Computed values

B5C2 (P21/c, No. 14); HSE06; computed bandgap energy: 3.67 eV
V5Mn4C2 (I4/mmm); r2SCAN; largest atomic magnetic moment: 2.61 μB; saturation magnetic polarisation J_s: 0.37 T; magnitude of the spin polarization at the Fermi level: 37 %
Na2Ni3TiO6 (C2/m); r2SCAN; incompressibility: 156 GPa
Cu2AgIn3 (Cm); r2SCAN; formation enthalpy: -0.04 eV atom⁻¹
YPtAs (P63/mmc, No. 194); r2SCAN; net magnetization: 0.00 μ_B/atom
Ba3Zn3Bi4 (P21/m, No. 11); r2SCAN; computed bandgap energy: 0.00 eV
La2HfO4 (R3m, No. 160); r2SCAN; mass per unit volume: 6.92 g cm⁻³; energy relative to competing phases: 79 meV per atom; energy of cohesion: 7.06 eV atom⁻¹
CrVTe4 (Pnma, No. 62); optB88-vdW; net magnetization: 0.00 μ_B/atom
In2CrTe6 (P2/m, No. 10); r2SCAN+rVV10; mass per unit volume: 6.11 g cm⁻³; energy relative to competing phases: 129 meV per atom; energy of cohesion: 2.91 eV atom⁻¹; density of states at the Fermi energy: 0.21 per eV per atom
Ag3RuCl6 (R3, No. 146); r2SCAN+rVV10; volume per atom: 21.8 A^3/atom
SrMgZnP2 (P3m1, No. 156); LAK; computed smallest direct gap: 2.04 eV; computed band gap with SOC: 1.81 eV
TaNbSb2 (C2/m); r2SCAN+rVV10; mass per unit volume: 10.12 g cm⁻³; energy relative to competing phases: 61 meV per atom; energy of cohesion: 5.42 eV atom⁻¹; density of states at the Fermi energy: 0.39 per eV per atom